Formula	Space group	Case	Functional	Result
MoScN3	Ama2	(100) plane strained biaxially by +4.5%, remaining dimensions unchanged	rMS-RPBEl	energy relative to the unstrained cell 33.88 meV/atom; mean in-plane stress, positive in tension 8.222 GPa
phosphorus	Amm2	under biaxial strain of +2% in the (001) plane	r²SCAN+D3(BJ)	energy relative to the unstrained cell 5.909 meV/atom; mean in-plane stress, positive in tension 2.229 GPa
rock-salt InSe	Fm-3m	+0.75% biaxial strain in the (001) plane	PET-OMAD-S (machine-learned potential)	energy relative to the unstrained cell 0.806 meV/atom; mean in-plane stress, positive in tension 0.678 GPa
GaInTe3	Cmc21	+4.5% strain along the [100] axis, no transverse cell relaxation	r²SCAN+D3(BJ)	energy relative to the unstrained cell 13.01 meV/atom; uniaxial stress, positive in tension 2.692 GPa
RuPt2Al4	R-3m	+1% uniaxial strain along [0001]	PET-OMAD-S (machine-learned potential)	energy relative to the unstrained cell 1.078 meV/atom; uniaxial stress, positive in tension 2.247 GPa
KAuSe2	P4/mbm	-3% biaxial strain in the (100) plane, other dimensions held	BEEF-vdW	energy relative to the unstrained cell 11.74 meV/atom; mean in-plane stress, positive in tension -2.208 GPa
BiLi2Rb4Sb	Amm2	ε_[001] = +1.5%, uniaxial	rev-vdW-DF2	energy relative to the unstrained cell 0.471 meV/atom; uniaxial stress, positive in tension 0.243 GPa
Cu2NaKSe2	P-3m1	under biaxial strain of -2% in the (0001) plane	DFT-r2SCAN	energy relative to the unstrained cell 8.955 meV/atom; mean in-plane stress, positive in tension -3.408 GPa
rhombohedral potassium niobate	-	(11-20) plane strained biaxially by +2%, remaining dimensions unchanged	DFT-PBEsol	energy relative to the unstrained cell 8.821 meV/atom; mean in-plane stress, positive in tension 5.083 GPa
hexagonal-diamond germanium	-	under biaxial strain of +0.8% in the (0001) plane	PET-OMat-S (machine-learned potential)	energy relative to the unstrained cell 1.277 meV/atom; mean in-plane stress, positive in tension 1.050 GPa
Cd2Sn2P3Sb	C2	+1.5% biaxial strain in the (010) plane	DFT-PBEsol	energy relative to the unstrained cell 2.672 meV/atom; mean in-plane stress, positive in tension 1.038 GPa
RhAg2CsF6	R-3	ε_[11-20] = -0.8%, uniaxial	DFT-r2SCAN	energy relative to the unstrained cell 0.100 meV/atom; uniaxial stress, positive in tension -0.221 GPa
BiTlAg2Cl6	R3	under biaxial strain of +1% in the (0001) plane	DFT-r2SCAN	energy relative to the unstrained cell 0.470 meV/atom; mean in-plane stress, positive in tension 0.265 GPa
NaAg4Cl5	I4/mmm	+1.5% uniaxial strain along [001], other dimensions held	DFT-r2SCAN	energy relative to the unstrained cell 0.950 meV/atom; uniaxial stress, positive in tension 0.921 GPa
YTlSe2	P63/mmc	+2% biaxial strain in the (0001) plane	DFT-PBEsol	energy relative to the unstrained cell 5.210 meV/atom; mean in-plane stress, positive in tension 1.469 GPa
ordered LiCl0.5I0.5	I-42d	under biaxial strain of -1.5% in the (001) plane	vdW-DF3-opt1	energy relative to the unstrained cell 0.733 meV/atom; mean in-plane stress, positive in tension -0.287 GPa
GaIn2Te2Se	P-3m1	under biaxial strain of -1.5% in the (11-20) plane	DFT (LDA)	energy relative to the unstrained cell 3.464 meV/atom; mean in-plane stress, positive in tension -1.354 GPa
CoMo	P4/mmm	under biaxial strain of -1% in the (001) plane	PET-OMat-S (machine-learned potential)	energy relative to the unstrained cell 3.512 meV/atom; mean in-plane stress, positive in tension -4.409 GPa
AgHSe	Aem2	(100) plane strained biaxially by +3%, remaining dimensions unchanged	rVV10	energy relative to the unstrained cell 3.870 meV/atom; mean in-plane stress, positive in tension 0.899 GPa
PtRuSc2	P4/mmm	(100) plane strained biaxially by +3%, remaining dimensions unchanged	DFT-r2SCAN	energy relative to the unstrained cell 32.05 meV/atom; mean in-plane stress, positive in tension 9.686 GPa
wurtzite BeO	P63mc	+5.4% shear strain between [0001] and [1-100]	PET-OMAD-S (machine-learned potential)	energy relative to the unstrained cell 7.933 meV/atom; shear stress 6.915 GPa
GeSi2	P-3m1	under biaxial strain of -3% in the (0001) plane	WC	energy relative to the unstrained cell 25.56 meV/atom; mean in-plane stress, positive in tension -6.774 GPa
Cs2Sn2Cl5I	Amm2	-1% biaxial strain in the (001) plane	MACE-MPA-0 (machine-learned potential)	energy relative to the unstrained cell 1.018 meV/atom; mean in-plane stress, positive in tension -0.430 GPa
3C-SiC	F-43m	+1.5% biaxial strain in the (111) plane	DFT-PBEsol	energy relative to the unstrained cell 8.310 meV/atom; mean in-plane stress, positive in tension 8.340 GPa